| crystal | space group | system | theory | remark | result |
|---|---|---|---|---|---|
| amorphous InGaZnO4 slab bearing 6.9 OH per square nanometer of surface | - | loss peak (mostly the O-H stretch of OH bonded to Ga) in the infrared difference spectrum (after less before, reacting groups only, field normal to the surface, 20 cm-1 line width) of the step O-H* + O-Si(SiCl3)Cl2* → (O)2Si(SiCl3)Cl* + HCl (earlier: Si2Cl6 binds at O-H and loses Cl as HCl; SiCl3 = trichlorosilyl), simulation cell of 1.2 nm² | r²SCAN+rVV10 | such values missed their lab check in r2SCAN+rVV10; one small patch, and a learned potential made the glass; the product may have lower forms | vibrational frequency in the harmonic approximation 3793 1/cm |
| α-cristobalite SiO2(101) surface with 4.9 single silanol groups per nm² | - | loss peak (mostly the O-H stretch of weakly hydrogen-bonded OH bonded to Si; the higher in wavenumber of 2 such) in the infrared difference spectrum (after less before, reacting groups only, field normal to the surface, 20 cm-1 line width) of the step O-SiMe3* + ZrCl4 → O-ZrCl3* + SiMe3Cl (earlier: SiMe3(NMe2) binds at O-H and loses NMe2 as HNMe2), simulation cell of 1.6 nm² | r²SCAN+rVV10 | such values missed their lab check in r2SCAN+rVV10; the product may have lower forms | vibrational frequency in the harmonic approximation 3744 1/cm |
| hydroxylated monoclinic ZrO2(-111), with 4.5 bridging OH per nm² | - | band of the Zr-O stretch of O bonded to Hf and Zr (mixed with the antisymmetric Zr-O stretch of O bonded to Hf and three Zr; one mode per cell) at the reacting site after the step O-HfCl3* + H2O → O-HfCl2(OH)* + HCl (earlier: HfCl4 binds at O-H and loses Cl as HCl), 1.3 nm² cell | r²SCAN+rVV10 | such values missed their lab check in r2SCAN+rVV10; the product may have lower forms; less sure, as it couples to atoms that were held | vibrational frequency in the harmonic approximation 605 1/cm; harmonic freq. (deuterated, H → D) 605 1/cm |
| hydroxylated monoclinic HfO2(-111) slab carrying 2.3 bridging and 2.3 terminal OH groups per square nanometer | - | band of the C-H stretch of CH bonded to two C and Ru (5 modes per cell) at the reacting site after the step O-H* + RuCp2 → O-Ru(C5H5)* + CpH, simulation cell of 1.3 nm² | r²SCAN+rVV10 | such values missed their lab check in r2SCAN+rVV10; the product may have lower forms | harmonic vibrational frequency (intensity-weighted average) 3233 1/cm; 0→1 transition wavenumber (Morse oscillator estimate) 3108 1/cm; harmonic freq. (deuterated, H → D) 2399 1/cm |
| β-Si3N4(0001) with 6.0 NH2 and 6.0 NH per nm² | - | loss peak (mostly the C-C stretch of CH3 bonded to C) in the infrared difference spectrum (after less before, reacting groups only, field normal to the surface, 20 cm-1 line width) of the step N-Hf(NH2)(NEtMe)2* + NH3 → N-Hf(NH2)2(NEtMe)* + HNEtMe (earlier: Hf(NEtMe)4 binds at N-H and loses NEtMe as HNEtMe, then NH3 replaces the grafted group's NEtMe with NH2, releasing HNEtMe), 1.5 nm² cell | r²SCAN+rVV10 | such values missed their lab check in r2SCAN+rVV10; the product may have lower forms | vibrational frequency in the harmonic approximation 1064 1/cm |
| Ru(0001) (clean) | - | band of the Si-C stretch of CH3 bonded to Si (mixed with the rock of CH3 bonded to Si; the higher in wavenumber of 2 such; one mode per cell) at the reacting site after the step SiMe3* → SiMe2* + Me* (earlier: SiMe3(NMe2) dissociates at its bond to NMe2), simulation cell of 1.0 nm² | r²SCAN+rVV10 | such values missed their lab check in r2SCAN+rVV10; the product may have lower forms | vibrational frequency in the harmonic approximation 659 1/cm |
| NH2/H-terminated Si(100)-(2×1) (one of each per dimer, all NH2 on the same side of the dimer row) | - | band of the Si-N stretch of NH2 bonded to Si (3 modes per cell) at the reacting site before the step N-H* + SiMe3(NMe2) → N-SiMe3* + HNMe2, simulation cell of 1.2 nm² | rev-vdW-DF2 | - | harmonic vibrational frequency (intensity-weighted average) 784 1/cm |
| bare Ir(111) | - | band of the Zn-C stretch of CH2 bonded to C and Zn (one mode per cell) at the reacting site before the step ZnEt* → Zn* + Et* (earlier: ZnEt2 dissociates at its bond to Et), 1.0 nm² cell | r²SCAN+rVV10 | such values missed their lab check in r2SCAN+rVV10; noisy force constants | vibrational frequency in the harmonic approximation 524 1/cm; harmonic freq. (deuterated, H → D) 480 1/cm |
| HfZrO4 | Pc | N on O's site next to Sr on Hf's site, polar orthorhombic phase, Hf and Zr in alternate (001) planes, charge +1, at a 3-fold site of O, C1 symmetry, local vibrational mode: the only one | r2SCAN meta-GGA | its lab check passed, but had no case like this | vibrational frequency in the harmonic approximation 915 1/cm; localised-mode wavenumber in the harmonic approximation for ¹⁵N rather than ¹⁴N on the defect's N site 898 1/cm; harmonic vibrational frequency with ¹⁸O substituted for ¹⁶O at an O site 1.47 Å from the defect N atom 901 1/cm |
| W(110) (clean) | - | band of the scissor of CH2 bonded to C and S (one mode per cell) at the reacting site after the step EtSH → SEt* + H* (EtSH dissociates at a bond to H), simulation cell of 1.1 nm² | DFT (PBEsol) | such values missed their lab check in r2SCAN+rVV10; the product may have lower forms | vibrational frequency in the harmonic approximation 1380 1/cm |
| Mo(110) (clean) | - | band of the bend of SiH bonded to three Mo (the higher in wavenumber of 2 such; one mode per cell) at the reacting site before the step Cl* + SiH3* → SiH3Cl (earlier: SiH3Cl dissociates at its bond to Cl), simulation cell of 1.1 nm² | DFT (PBEsol) | such values missed their lab check in r2SCAN+rVV10 | vibrational frequency in the harmonic approximation 626 1/cm |
| 4H-carborundum | P6_3mc | P-Mg pair (P_{C}–Mg_{Si}), 4H polytype, charge -1, C3v symmetry, local vibrational mode: the 3rd highest of 5, mostly of atoms other than the defect's Mg, 2-fold degenerate, in a phonon gap | RPBE at r²SCAN's lattice | its lab check passed, but had no case like this | vibrational frequency in the harmonic approximation 711 1/cm |